GGA-PBEsol gives SbAlNAs (space group P3m1, no. 156) a calculated density of 4.899 g/cc, a mean NN distance of 2.146 Å, a cell length a of 3.964 Å, a c-axis length of 5.919 Å and a mean interatomic distance between antimony and its 3 nearest neighbouring atoms of 2.316 Å.
LDA predicts that PdAu (space group P-6m2, no. 187) has a calculated density of 16.30 g/cc, a mean NN distance of 2.781 Å, a cell length a of 2.781 Å, a c-axis length of 4.613 Å and a mean interatomic distance between palladium and its 12 nearest neighbouring atoms of 2.796 Å.
GGA-PBEsol gives Zr2TaTiSi4 (space group Pm) (2 + 2 superlattice) a calculated density of 6.792 g/cc, a mean NN distance of 2.529 Å, a cell length a of 6.692 Å, a b of 3.722 Å, a c-axis length of 10.28 Å and a lattice angle β of the conventional cell of 90.02 °.
GGA-PBE gives Zr<sub>2</sub>HfCN<sub>2</sub> (space group I4/mmm, no. 139) a calculated density of 9.034 g/cc, a mean NN distance of 2.293 Å, a cell length a of 3.258 Å, a c-axis length of 13.89 Å and a mean interatomic distance between zirconium and its 6 nearest neighbouring atoms of 2.308 Å.
GGA-PBEsol gives Hf<sub>3</sub>O (space group P6<sub>3</sub>22, no. 182) a calculated density of 13.75 g/cc, a mean NN distance of 2.224 Å, a cell length a of 5.510 Å, a c-axis length of 5.065 Å and a mean interatomic distance between hafnium and its 2 nearest neighbouring atoms of 2.224 Å.
r²SCAN gives ordered InP<sub>0.5</sub>Sb<sub>0.5</sub> (space group P-4m2, no. 115) a calculated density of 5.252 g/cc, a mean NN distance of 2.656 Å, a cell length a of 4.401 Å, a c-axis length of 6.243 Å and a mean interatomic distance between antimony and its 4 nearest neighbouring atoms of 2.790 Å.
GGA-PBEsol predicts that ordered Mo<sub>0.5</sub>W<sub>0.5</sub>B<sub>4</sub> (space group Pmmn, no. 59) (superlattice, 2/2 stacking) has a calculated density of 7.226 g/cc, a mean NN distance of 1.864 Å, a cell length a of 4.949 Å, a b of 5.765 Å, a c-axis length of 5.901 Å and a mean interatomic distance between tungsten and its 12 nearest neighbouring atoms of 2.273 Å.
GGA-PBE predicts that ordered Nb<sub>0.5</sub>Ta<sub>0.5</sub>Si<sub>2</sub> (space group F222, no. 22) has a calculated density of 7.224 g/cc, a mean NN distance of 2.553 Å, a cell length a of 4.806 Å, a b of 8.514 Å, a c-axis length of 8.677 Å and a mean interatomic distance between niobium and its 14 nearest neighbouring atoms of 2.885 Å.